First-principles data

crystal, symmetry, case, theory, maximum distance from Zn to its first-shell neighbors [Å], out-of-plane strain ε_⊥ for the (001) orientation [%]
cadmium zinc gallium oxide (CdZnGa4O8), "C2/m, No. 12", biaxially strained by -0.5% in the (001) plane, DFT (PBE), 2.188, 0.395